Calculated properties

crystal & space group & case & method & remark & result \\
\hline
iridium & Fm-3m, No. 225 & unsupported (110) film with a thickness of 0.68 nm, made, d = 5 ML, current parallel to [001], T = 300 K & RPBE on rescaled r2SCAN geometries & not checked against measurements; functionals differ widely on its moments & ballistic conductance per width (Fermi level shifted by -0.2 eV) 11.3 G₀/nm; ballistic conductance per width (Fermi level shifted by -0.1 eV) 11.9 G₀/nm; ballistic conductance per width (Fermi level shifted by +0.1 eV) 12.4 G₀/nm; ballistic conductance per width (Fermi level shifted by +0.2 eV) 12.5 G₀/nm \\
cobalt & P63/mmc, No. 194 & unsupported (10-10) film with a thickness of 0.43 nm, made, 4-atomic-layer slab, Co termination on both sides, each cut 0.71 Å above the adjacent layer, 300 K, current ∥ [1-210] & DFT (PBEsol) & not checked against measurements & ballistic conductance per width 8.26 G₀/nm; ballistic conductance per cross-sectional area 1.51 ×10¹⁵ S/m²; ratio to the bulk's ballistic conductance per area 1.35; ratio to the bulk's conductivity (at the same constant relaxation time) 1.34; share of the ballistic conductance in the majority spin channel 39 % \\
molybdenum disilicide & I4/mmm, No. 139 & unsupported (110) film with a thickness of 1.13 nm, made, d = 5 ML, current parallel to [1-1-1], T = 300 K & PBEsol + non-self-consistent spin-orbit coupling on rescaled r2SCAN geometries & not checked against measurements & ballistic conductance per width 4.82 G₀/nm; ballistic conductance per cross-sectional area 0.331 ×10¹⁵ S/m²; ratio to the bulk's ballistic conductance per area 2.13; ratio to the bulk's conductivity (at the same constant relaxation time) 1.39 \\
platinum & Fm-3m, No. 225 & unsupported (110) film with a thickness of 1.8 nm, made, d = 13 ML, current parallel to [1-10], T = 300 K & RPBE on rescaled PBEsol geometries & not checked against measurements & ballistic conductance per width (Fermi level shifted by -0.2 eV) 40.2 G₀/nm; ballistic conductance per width (Fermi level shifted by -0.1 eV) 42.8 G₀/nm; ballistic conductance per width (Fermi level shifted by +0.1 eV) 36.3 G₀/nm; ballistic conductance per width (Fermi level shifted by +0.2 eV) 30.6 G₀/nm \\
NbAs & I41md & free-standing 1.18 nm thick (001) film, 8 atomic layers, unlike faces with the top one Nb-terminated, with 8.3 H atoms/nm² adsorbed in an ordered layer on the top face, 300 K, current along the less conductive in-plane <100> axis & RPBE on rescaled r2SCAN geometries & not checked against measurements; functionals differ widely on its moments & ballistic conductance per width 4.48 G₀/nm; ballistic conductance per cross-sectional area 0.292 ×10¹⁵ S/m²; ratio to the bulk's ballistic conductance per area 5.46; ratio to the bulk's conductivity (at the same constant relaxation time) 3.00; ratio to the clean film's ballistic conductance (along the same crystal direction) 1.06 \\
aluminum & Fm-3m, No. 225 & unsupported (111) film with a thickness of 0.69 nm, made, 3 atomic layers thick, top surface covered by an ordered chlorine overlayer at 7.3 atoms nm⁻², T = 300 K, current ∥ [10-1] & PBEsol on rescaled r2SCAN geometries & not checked against measurements; partly reconstructed from the ideal cut; the adsorbed atoms are so close that they probably repel and overlap & ballistic conductance per width (Fermi level shifted by -0.2 eV) 12.7 G₀/nm; ballistic conductance per width (Fermi level shifted by -0.1 eV) 13.1 G₀/nm; ballistic conductance per width (Fermi level shifted by +0.1 eV) 13.9 G₀/nm; ballistic conductance per width (Fermi level shifted by +0.2 eV) 14.0 G₀/nm \\
TiN & Fm-3m & free-standing 1.48 nm thick (100) film, 7 atomic layers, 300 K, current along [001] & r2SCAN meta-GGA & not checked against measurements & ballistic conductance per width (Fermi level shifted by -0.2 eV) 19.8 G₀/nm; ballistic conductance per width (Fermi level shifted by -0.1 eV) 20.9 G₀/nm; ballistic conductance per width (Fermi level shifted by +0.1 eV) 23.6 G₀/nm; ballistic conductance per width (Fermi level shifted by +0.2 eV) 24.7 G₀/nm \\
RuAl & Pm-3m & free-standing 1.04 nm thick (100) film, 7 atomic layers, both faces Al-terminated, with 5.6 H atoms/nm² adsorbed in an ordered layer on the top face, 300 K, current along [011] & r2SCAN meta-GGA & not checked against measurements & ballistic conductance per width (Fermi level shifted by -0.2 eV) 12.4 G₀/nm; ballistic conductance per width (Fermi level shifted by -0.1 eV) 12.0 G₀/nm; ballistic conductance per width (Fermi level shifted by +0.1 eV) 9.31 G₀/nm; ballistic conductance per width (Fermi level shifted by +0.2 eV) 8.31 G₀/nm \\
gold & Fm-3m, No. 225 & unsupported (110) film with a thickness of 0.73 nm, made, d = 5 ML, current parallel to [001], T = 300 K & RPBE on rescaled r2SCAN geometries & not checked against measurements & ballistic conductance per width (Fermi level shifted by -0.2 eV) 6.53 G₀/nm; ballistic conductance per width (Fermi level shifted by -0.1 eV) 6.77 G₀/nm; ballistic conductance per width (Fermi level shifted by +0.1 eV) 7.15 G₀/nm; ballistic conductance per width (Fermi level shifted by +0.2 eV) 7.33 G₀/nm \\
ruthenium & P63/mmc, No. 194 & unsupported (10-10) film with a thickness of 0.47 nm, made, 4-atomic-layer slab, Ru termination on both sides, each cut 0.78 Å above the adjacent layer, 300 K, current ∥ [0001] & PBEsol + non-self-consistent spin-orbit coupling on rescaled r2SCAN geometries & not checked against measurements & ballistic conductance per width 10.8 G₀/nm; ballistic conductance per cross-sectional area 1.79 ×10¹⁵ S/m²; ratio to the bulk's ballistic conductance per area 1.08; ratio to the bulk's conductivity (at the same constant relaxation time) 0.684 \\
molybdenum & Im-3m, No. 229 & unsupported (110) film with a thickness of 0.67 nm, made, d = 3 ML, current parallel to [1-1-1], T = 300 K & PBEsol on rescaled r2SCAN geometries & not checked against measurements & ballistic conductance per width 14.1 G₀/nm; ballistic conductance per cross-sectional area 1.64 ×10¹⁵ S/m²; ratio to the bulk's ballistic conductance per area 1.27; ratio to the bulk's conductivity (at the same constant relaxation time) 1.04 \\
NiSi2 & Fm-3m & free-standing 4.04 nm thick (111) film, 39 atomic layers, both faces Si-terminated and cut 0.78 Å above the next Ni layer, 300 K, current along [10-1] & PBEsol on rescaled r2SCAN geometries & not checked against measurements & ballistic conductance per width (Fermi level shifted by -0.2 eV) 22.3 G₀/nm; ballistic conductance per width (Fermi level shifted by -0.1 eV) 24.0 G₀/nm; ballistic conductance per width (Fermi level shifted by +0.1 eV) 28.2 G₀/nm; ballistic conductance per width (Fermi level shifted by +0.2 eV) 29.9 G₀/nm \\
tantalum arsenide & I41md, No. 109 & unsupported (112) film with a thickness of 1.8 nm, made, thickness: 16 atomic layers, surfaces: nonequivalent, top termination: Ta, temperature: 300 K, current direction: [11-1] & r2SCAN meta-GGA & not checked against measurements; magnetic here, unlike the bulk, perhaps spuriously; functionals differ widely on its moments; very sensitive to the Fermi level & ballistic conductance per width (Fermi level shifted by -0.2 eV) 2.44 G₀/nm; ballistic conductance per width (Fermi level shifted by -0.1 eV) 1.30 G₀/nm; ballistic conductance per width (Fermi level shifted by +0.1 eV) 2.76 G₀/nm; ballistic conductance per width (Fermi level shifted by +0.2 eV) 3.56 G₀/nm \\
RuSi & Pm-3m & free-standing 0.44 nm thick (100) film, 3 atomic layers, both faces Si-terminated, 300 K, current along [010] & PBEsol + non-self-consistent spin-orbit coupling on rescaled r2SCAN geometries & not checked against measurements & ballistic conductance per width 5.12 G₀/nm; ballistic conductance per cross-sectional area 0.908 ×10¹⁵ S/m²; ratio to the bulk's ballistic conductance per area 2.07; ratio to the bulk's conductivity (at the same constant relaxation time) 1.27 \\
Rh & Fm-3m & free-standing 1.33 nm thick (100) film, 7 atomic layers, 300 K, current along [001] & PBEsol + non-self-consistent spin-orbit coupling on rescaled r2SCAN geometries & not checked against measurements & ballistic conductance per width (Fermi level shifted by -0.2 eV) 31.8 G₀/nm; ballistic conductance per width (Fermi level shifted by -0.1 eV) 31.7 G₀/nm; ballistic conductance per width (Fermi level shifted by +0.1 eV) 30.9 G₀/nm; ballistic conductance per width (Fermi level shifted by +0.2 eV) 31.1 G₀/nm \\
copper dialuminide & I4/mcm, No. 140 & unsupported (110) film with a thickness of 1.84 nm, made, 17-layer slab, Al-terminated on both sides, outermost Al–Al interlayer spacing 1.35 Å before relaxation, ordered N adlayer on the top surface at 4.9 atoms/nm², transport along [001] at 300 K & PBEsol on rescaled r2SCAN geometries & not checked against measurements & ballistic conductance per width (Fermi level shifted by -0.2 eV) 15.0 G₀/nm; ballistic conductance per width (Fermi level shifted by -0.1 eV) 15.3 G₀/nm; ballistic conductance per width (Fermi level shifted by +0.1 eV) 14.7 G₀/nm; ballistic conductance per width (Fermi level shifted by +0.2 eV) 14.2 G₀/nm \\